Calculated properties

Cu(P(CH3)3)(acac) adsorbed on Al-terminated θ-CuAl2(001) precovered with 16.4 H per nm², 1.83 nm² cell, acac: acetylacetonate; rev-vdW-DF2 (remark: the surface itself rearranges; a bond is so stretched that an adsorbate may be little more than its pieces; the layer rearranges into a higher form than its reference, and a lower one may exist; an adsorbed state may be short-lived; it may split as it lands; may include a further rebuilding of the surface); shortest bond from adsorbate Cu to surface Cu: 2.48 Å; shortest bond from adsorbate Cu to surface Al: 2.52 Å; shortest bond from adsorbate C to surface Al: 2.06 Å; shortest bond from adsorbate O to surface Al: 1.82 Å; longest C-C bond length within the adsorbate: 1.52 Å; longest C-O bond length within the adsorbate: 1.55 Å
α-alumina, Si_Al-C_O pair, charge +2, spin 1/2, about C1 symmetry, nucleus: Al with 6 O at 1.83 to 2.01 Å, 2.95 Å from the atom with the most spin; HSE06 (remark: the isotropic part lacks core polarization); isotropic ²⁷Al hyperfine coupling a: 15.8 MHz; axial ²⁷Al hyperfine coupling b (A∥ = a + 2b): 1.64 MHz
m-HfO2(-111) surface with mixed hydroxylation, 2.3 bridging and 2.3 terminal OH per nm², reaction O-H* + Cu(acac)2 → O-Cu(acac)* + Hacac (first ligand exchange), in-plane supercell area 1.31 nm²; RPBE//r2SCAN+rVV10 (remark: not checked against measurements); adsorption energy before reaction (negative if bound): 0.40 eV; reaction energy (from the separated reactants to the separated products): 1.09 eV; reaction energy (from the separated reactants to the separated products, at the best site found): 0.33 eV; reaction energy (from the separated reactants to the adsorbed products, before desorption): 1.40 eV; desorption energy of the gaseous product: -0.31 eV
amorphous Si3N4 with 4.3 NH2 and 4.3 NH per nm², etch step (*N)2(*NH)SiF + HCl(g) → (*N)2SiClF···*NH2 (HCl adding across the Si-N back bond (to *NH)), at the Si that starts bonded to F at 1.61, N at 1.70, N at 1.78 and N at 1.82 Å, 1.16 nm² cell; r2SCAN+rVV10 (remark: not checked against measurements; a proton is already shared or passed in the adsorbed state; one patch of a glass that a learned potential made; one site of one small amorphous model; the surface is metastable, as it has a lower form); adsorption energy before reaction (negative if bound): -1.14 eV
clean Pt(111), surface Pt atom (bonded to 9 Pt, and to O of the adsorbate; level with the adsorbate-free surface's top heavy atom) beside intact adsorbed MeOH, coverage 0.94 × 10¹⁴ cm⁻²; PBEsol ΔSCF on r2SCAN+rVV10 geometries; core-level Pt 4f7/2 binding energy (from the Fermi level, calibrated to one measured line): 70.96 eV; core-level Pt 4f7/2 binding-energy shift (relative to the substrate's own line): -0.10 eV
clean GaN(10-10), reaction GeH4(g) → GeH3* + H* (dissociative adsorption; GeH3 goes to the N atom and H to the Ga atom) at two top atoms that face each other across a trough (bare Ga and bare N), 1.32 nm² cell; transition-state theory on RPBE//r2SCAN+rVV10 (remark: r2SCAN+rVV10 missed its lab check on barriers); log10 of the rate of crossing the barrier in s⁻¹ (from the gas at 1 Torr, per free site, 700 °C): 0.1; log10 of the rate of crossing the barrier in s⁻¹ (from the gas at 1 Torr, per free site, 900 °C): 0.6; log10 of the rate of crossing the barrier in s⁻¹ (from the gas at 1 Torr, per free site, 1100 °C): 1.0
Si-site vacancy with H added, near the interface of SiO2 on the polar faces of 4H-SiC, 0.7 Å inside 4H-SiC from interface 1, SiO2/4H-SiC on the (0001) Si face; HSE06 (remark: one site in one model; this method missed its lab check); isotropic C-13 hyperfine coupling of the atom with the most spin (charge state -2): 125.5 MHz
Σ27 (115)[1-10] symmetric tilt GB in fcc Cu containing F, substitutional at Cu site, 1.0 solute atoms/nm²; r2SCAN + Landauer transport (remark: this method missed its lab check on pure metals' clean boundaries; may depend on the cell's size; may not be converged; the boundary changed form in its last relaxation); specific resistance added to the clean boundary's: 0.086 fΩ m²; specific resistance: 0.208 fΩ m²; mean electron reflection probability: 19.0 %; Landauer conductance per area: 0.9151 ×10¹⁵ S/m²
Si(100)-(2×1) surface with one NH2 and one H per dimer (all NH2 on the same side of the dimer row), etch step (*Si)2(*SiH)Si(NH2) + HF(g) + HF(g) → (*Si)(*SiH)SiF(NH2) + *SiH + HF(g) (HF breaking the Si-Si back bond, with a second HF as the proton's relay), A_cell = 1.18 nm²; HSE06-D3(BJ)//r2SCAN+rVV10 (remark: not checked against measurements); co-adsorption energy of both molecules before reaction (negative if bound): -1.55 eV; reaction energy (from the separated reactants to the separated products): -0.55 eV; reaction energy (from the separated reactants to the separated products, at the best site found): -0.71 eV; reaction energy (from the separated reactants to the adsorbed products, before desorption): -0.92 eV
(101) surface of α-cristobalite SiO2 with 4.9 Q³ silanols per nm², reaction O-W(NtBu)2(NMe2)* + NH3 → O-W(NtBu)(NH2)(NHtBu)(NMe2)* (addition across a double bond; following O-H* + W(NtBu)2(NMe2)2 → O-W(NtBu)2(NMe2)* + HNMe2; the grafted W is bonded to one O of the surface), A_cell = 1.63 nm²; rev-vdW-DF2//r2SCAN+rVV10 (remark: not checked against measurements); transition-state energy (relative to the separated reactants): 0.90 eV; reverse barrier: 0.65 eV
reaction Ru(EtCp)2(g) + 5/6 [AlH(CH3)2]3(g) → RuAl(s) + 3/2 AlH2(CH3)(g) + 2 cyclo[C(CHCH3)CHCHCHCH](g) + 7/4 C2H4(g) + 5/2 H2(g); optB88-vdW//rev-vdW-DF2 (remark: this method missed its lab check, putting depositions too far uphill); electronic reaction energy: 5.40 eV; reaction free energy with each gas at 1 bar (200 °C): 0.61 eV; reaction free energy with each gas at 1 bar (300 °C): -0.23 eV; reaction free energy with each gas at 1 bar (400 °C): -1.07 eV
[Ce(NO2)(H2O)7]²⁺ complex in water, capped square antiprismatic, doublet, ligand bound by 2 O; ligand, in any protonation state: nitrite; B3LYP-D4/C-PCM with 12 explicit outer waters; mean bond length from Ce to the ligand's O: 2.767 Å; mean bond length from Ce to water: 2.586 Å; number of hydrogen bonds donated to the outer waters: 12; number of hydrogen bonds accepted from the outer waters: 5
HfZrO4 (Pc), F on O's site next to Ta on Hf's site, polar orthorhombic phase, Hf and Zr in alternate (001) planes, charge -1, spin 1/2, on the O site with 2 Hf and 2 Zr at a mean 2.19 Å, about C1 symmetry, nucleus: Zr with 6 O at 1.99 to 2.29 Å and 1 F at 2.33 Å, 3.88 Å from the atom with the most spin; HSE06 (remark: hardly checked against measurements for such a metal; this charge is never the stable one; the isotropic part is numerically unsure by about 3 MHz; the isotropic part lacks core polarization); principal ⁹¹Zr hyperfine value (smallest in size): -7.20 MHz; principal ⁹¹Zr hyperfine value (middle in size): -7.72 MHz; principal ⁹¹Zr hyperfine value (largest in size): -9.92 MHz
argutite (germanium dioxide), Pd_Ge defect, chemical potentials referenced to the elemental phases; r2SCAN with HSE06 band edges (remark: not checked against measurements); formation energy with Fermi level in mid gap: 4.26 eV; most stable charge with Fermi level in mid gap: 0.00 e
the aqueous cleavage of the Si-N bond of SiF3-NHSi(NH2)3 (a cluster model of silicon nitride) by H3PO4, 3 further explicit waters, etchant at 1 mol/L, associative path; ωB97M-V/SMD//B3LYP-D4 (remark: this method missed its lab check; ωB97M-V's Si-N barriers are far below those from measured etch rates); Gibbs energy barrier at 25 °C (largest rise from the reactants or any minimum reached first): 36.0 kJ/mol; log10 of the Eyring rate per bond in s⁻¹ (25 °C, 1 mol/L of etchant): 6.5
amorphous InGaO_x (In/Ga = 1/2), Ga atom (bonded to 4 O; 3.55 Å from the defect) at interstitial H (charge +1; as a hydroxyl; nearest metals Ga at 2.4 Å, Ga at 2.4 Å, Ga at 3.0 Å, Ga at 3.1 Å and In at 3.4 Å); r2SCAN (remark: not checked against measurements; a learned potential made the glass; without the cell's charged background, about 0.2 eV higher per unit of positive charge; with the core hole its sign may differ); initial-state Ga 1s binding-energy shift (relative to its element's mean in the defect-free film): 0.49 eV; initial-state Ga 1s binding-energy shift (relative to the same atom without the defect): 0.06 eV
ruthenium (#194), ordered alloy with Re substituting for 1 of 16 Ru atoms, charge-neutral Ru15Re cell with P-6m2 symmetry; r2SCAN (remark: good to about 1 Å³); volume change per Re atom (from the pure host): 1.0 Å³
amorphous InZnO_x (In/Zn = 5/1), In atom (bonded to 6 O at 2.09 to 2.34 Å), quenched, defect-free, sample ID 5; r2SCAN with semicore states (remark: such values missed their lab check, which had only other elements; a learned potential made the glass); quadrupole coupling C_Q of ¹¹⁵In: -159 MHz
Mo (Im-3m), cleavage through a sheet of interstitial He in the (100) plane, 2.52 He per nm² or 1 per 4 primitive cells of the plane, neutral cell, cut between atomic planes 1.58 Å apart; r2SCAN (remark: r2SCAN probably overstates the clean faces' magnetism); largest atomic magnetic moment (at a rigid opening of 2.2 Å): 0.58 μB; largest atomic magnetic moment (rigidly separated, far apart): 0.64 μB
bulk diffusion of N in W; r2SCAN (remark: this method missed its lab check); activation energy including any defect formation: 0.82 eV
non-crystalline MgSiO3, reaction Si-O + H2 → Si-H + H-O of one molecule with one Si-O bond, average of 3 typical bonds; r2SCAN+rVV10 (remark: this method missed its lab check on reaction energies; a learned potential made the glass; the search is unsure in glasses with a metal); reaction energy (from the free gas and the empty glass, negative if favourable): 1.73 eV
amorphous InGaZnO4 (a-InGaZnO4), O atom (bonded to 1 In and 3 Ga; 3.14 Å from the defect) at an O vacancy holding one H (charge -1; as H on metal; the missing O was bonded to 2 In, 1 Ga and 1 Zn; nearest metals In at 1.8 Å, Zn at 1.9 Å, Ga at 2.3 Å, In at 2.6 Å and Zn at 3.0 Å); r2SCAN (remark: not checked against measurements; a learned potential made the glass; it may ionize in a larger cell; metals trap two of the electrons, and in HSE06 such forms are almost never as stable as charge +1; without the cell's charged background, about 0.2 eV higher per unit of positive charge; with the core hole its sign may differ); initial-state O 1s binding-energy shift (relative to its element's mean in the defect-free film): 0.37 eV; initial-state O 1s binding-energy shift (relative to the same atom without the defect): 0.03 eV
amorphous InZnO_x (In/Zn = 1/2), O atom (bonded to 3 In and 1 Zn; 2.70 Å from the defect) at an O vacancy holding one H (charge +1; as H on metal; the missing O was bonded to 5 Zn; nearest metals Zn at 1.9 Å, Zn at 2.0 Å, Zn at 2.1 Å, Zn at 2.4 Å and Zn at 2.5 Å); HSE06 on r2SCAN geometries (remark: such values missed their lab check; a learned potential made the glass); quadrupole coupling C_Q of ¹⁷O: 2.29 MHz
cadmium telluride (#216), tensile loading in the [210] direction, uniaxial stress state; PBEsol; true tensile stress (at 15% tensile strain): 4.70 GPa; true tensile stress (at 17.5% tensile strain): 5.19 GPa; true tensile stress (at 20% tensile strain): 5.45 GPa; true tensile stress (at 22.5% tensile strain): 5.56 GPa; true tensile stress (at 25% tensile strain): 5.35 GPa